formula; system; functional; remark; result
bare tungsten(110); "bis(acetylacetonato)dioxomolybdenum adsorbed on a full inhibitor layer of aniline (bound by aniline → C6H6N* + ½ H2; 2.7 per nm²), surface cell area 1.48 nm²"; transition-state theory on optB88-vdW//r2SCAN+rVV10; "not checked against measurements; with estimated vibrations"; "Arrhenius activation energy of molecular desorption at 250 °C 2.81 eV; log10 of the first-order rate constant for molecular desorption in s⁻¹ at 150 °C -10.6; log10 of the first-order rate constant for molecular desorption in s⁻¹ at 250 °C -4.2; log10 of the first-order rate constant for molecular desorption in s⁻¹ at 350 °C 0.1"
amorphous HfO₂ with 6.7 OH per 100 Å² of surface; "reaction Hf(NMe2)4 → HfC8H24N4(H)* (in which the surface's O-H bond parts, with what it took from the surface in brackets; Hf(NMe2)4 = tetrakis(dimethylamido)hafnium) at a full inhibitor layer of dichlorodimethylsilane (bound by SiMe2Cl2 + H* → SiC2H6Cl* + HCl; 3.3 per nm²), less one molecule per cell,, 10 Pa gas pressure, 1.19 nm² cell"; transition-state theory on optB88-vdW//r2SCAN+rVV10; "not checked against measurements; a product has no bond to the surface, and might desorb; one patch of a glass that a learned potential made; the product can fall back, so it assumes a further step that takes 1 s; with estimated vibrations"; "lg(r_net / s⁻¹) per site, competing pathways excluded, T = 150 °C -12.8; lg(r_net / s⁻¹) per site, competing pathways excluded, T = 250 °C -14.3; lg(r_net / s⁻¹) per site, competing pathways excluded, T = 350 °C -15.4"
dehydrated amorphous SiO₂ with 1.4 free OH groups per nm² and strained, exposed Si atoms; reaction HfCl4 → HfCl3* + Cl*, 10 Pa gas pressure, 1.45 nm² cell; transition-state theory on r2SCAN+rVV10; "this method missed its lab check on sticking probabilities; one patch of a glass that a learned potential made; other bonds change too; the slab has a lower form; with estimated vibrations"; "lg(r_net / s⁻¹) per site, competing pathways excluded, T = 150 °C -2.9; lg(r_net / s⁻¹) per site, competing pathways excluded, T = 250 °C 0.1; lg(r_net / s⁻¹) per site, competing pathways excluded, T = 350 °C 0.7; lg(r_net / s⁻¹) per site, competing pathways excluded, T = 450 °C 0.6"
TiN(111), with a full layer of O in the places of the next N, and H on one O in three, carrying the product of O-H* + Ru(EtCp)(NC4H4) → O-Ru(EtCp)* + pyrrole; H2 adsorbed, 10 Pa gas pressure, 0.93 nm² cell; transition-state theory on optB88-vdW//r2SCAN+rVV10; "not checked against measurements; the precursor's own reaction is doubtful"; log10 θ_mol,eq (fractional, non-reactive) at 250 °C -7.4
a-Si₃N₄ surface bearing 4.3 NH₂ groups and 4.3 NH groups per nm²; "reaction C8H18O3P* + H2 → OctPO3H2 + H* at a full inhibitor layer of octylphosphonic acid (bound by OctPO3H2 + NH2* → PC8H18O3* + NH3; 4.3 per nm²), 10 Pa gas pressure, 1.16 nm² cell"; transition-state theory on r2SCAN+rVV10; "this method missed its lab check on layers' densities and losses; its edge-sharing tetrahedra may be unusually reactive; one patch of a glass that a learned potential made; the slab has a lower form"; "lg(r_net / s⁻¹) per site, competing pathways excluded, T = 150 °C -29.1; lg(r_net / s⁻¹) per site, competing pathways excluded, T = 250 °C -22.7; lg(r_net / s⁻¹) per site, competing pathways excluded, T = 350 °C -18.5; lg(r_net / s⁻¹) per site, competing pathways excluded, T = 450 °C -15.5"
bare platinum(111); "H2O adsorbed on a full inhibitor layer of bis(dimethylamino)dimethylsilane (bound by SiMe2(NMe2)2 → SiC6H17N2* + ½ H2; 1.2 per nm²), surface cell area 1.67 nm²"; optB88-vdW//r2SCAN+rVV10; r2SCAN+rVV10 missed its lab check on layers' densities and losses; molecular adsorption energy (negative if bound) -0.51 eV
(0001) surface of wurtzite CoO bearing 5.7 bridging OH groups per square nanometre, representing cobalt native oxide; "bis(ethylcyclopentadienyl)ruthenium adsorbed on a full inhibitor layer of (dimethylamino)trimethylsilane (bound by SiMe3(NMe2) + H* → SiC3H9* + C2H7N; 2.8 per nm²), less one molecule per cell,, surface cell area 1.40 nm²"; r2SCAN+rVV10; -; "nearest-neighbor distance from the molecule's C to surface H 2.27 angstrom; precursor Ru height above the top non-hydrogen atom of the undisturbed layer 1.4 angstrom; net Bader charge of the adsorbed molecule -0.01 e"
bare copper(111); reaction Ru(acac)3 → Ru(acac)2* + acac* (Ru(acac)3 = tris(acetylacetonato)ruthenium), 10 Pa gas pressure, 1.48 nm² cell; transition-state theory on rev-vdW-DF2//r2SCAN+rVV10; "this method missed its lab check on sticking probabilities; a lower, reacted state exists; the saddle may be that of another motion"; "Arrhenius activation energy referenced to the adsorbed state at 250 °C 0.44 eV; log10 of the rate constant from the adsorbed state in s⁻¹ at 250 °C 8.4; log10(k_−1/s⁻¹) for the reverse step at 250 °C 3.8; log10 of forward reaction events per site per second at 250 °C, disregarding the reverse reaction -3.7"
(0001) facet of hexagonal La₂O₃ bearing 10.0 hydroxyl (OH) groups per square nanometer; "reaction [C4H9S]* + Ru(tmm)(CO)3 → [C4H9S]Ru(tmm)(CO)2* + CO (Ru(tmm)(CO)3 = tricarbonyl(trimethylenemethane)ruthenium) at a full inhibitor layer of butanethiol (bound by BuSH + OH* → C4H9S* + H2O; 5.8 per nm²), less one molecule per cell,, surface cell area 1.20 nm²"; HSE06-D3(BJ)//r2SCAN+rVV10; "not checked against measurements; other bonds change too; the slab has a lower form; the surface has many forms, and lower ones may exist"; "final-state energy with products adsorbed, relative to reactants at infinite separation 1.81 eV; ΔE, separated reactants → separated products 1.85 eV"
disordered RuO₂ layer on Ru(0001), with 3.8 OH per nm² (a model of ruthenium's native oxide); reaction O-H* + Ru(chd)(CO)3 → O-Ru(CO)3(chd·H)* (Ru(chd)(CO)3 = tricarbonyl(1,3-cyclohexadiene)ruthenium), surface cell area 1.57 nm²; optB88-vdW//r2SCAN+rVV10; "not checked against measurements; its electronic state is in doubt; one patch of a glass that a learned potential made; other bonds change too"; final-state energy with products adsorbed, relative to reactants at infinite separation -0.78 eV
bare ruthenium(101̄0); "reaction [C6H6N]* + MoCl5 → Cl* + [C6H6N]MoCl4* at a full inhibitor layer of aniline (bound by aniline → C6H6N* + ½ H2; 3.3 per nm²), surface cell area 0.92 nm²"; r2SCAN+rVV10; "its electronic state is in doubt; r2SCAN+rVV10's magnetism here may be an artefact"; "interatomic distance between the reacting molybdenum and nitrogen atoms at the transition state 2.93 angstrom; interatomic distance between the reacting molybdenum and chlorine atoms at the transition state 2.41 angstrom; interatomic distance between the reacting chlorine and ruthenium atoms at the transition state 3.57 angstrom; interatomic distance between the reacting nitrogen and ruthenium atoms at the transition state 2.06 angstrom"
amorphous MoO₃ with 4.1 OH/nm² (model of the native oxide on Mo); "reaction [C4H9S]* + Ru(tmm)(CO)3 → [C4H9S]Ru(tmm)(CO)2* + CO (Ru(tmm)(CO)3 = tricarbonyl(trimethylenemethane)ruthenium) at a full inhibitor layer of butanethiol (bound by BuSH + OH* → C4H9S* + H2O; 4.1 per nm²), 10 Pa gas pressure, 1.46 nm² cell"; transition-state theory on optB88-vdW//r2SCAN+rVV10; "not checked against measurements; from a constrained structure, not a true saddle; one patch of a glass that a learned potential made; with estimated vibrations"; "Arrhenius activation energy referenced to the adsorbed state at 250 °C 2.31 eV; log10 of the rate constant from the adsorbed state in s⁻¹ at 250 °C -8.3; log10(k_−1/s⁻¹) for the reverse step at 250 °C 5.4; log10 of the probability of reaction per gas-surface collision at 250 °C -17.4"
amorphous Al2O3 with 7.2 OH per nm², carrying the product of O-H* + RuCp2 → O-Ru(C5H5)* + CpH; reaction Ru(C5H5)* + H2 → RuH* + CpH, 1.11 nm² cell; optB88-vdW//r2SCAN+rVV10; "not checked against measurements; a lower path may exist; one patch of a glass that a learned potential made; the slab has a lower form"; transition-state energy relative to the separated reactants 1.10 eV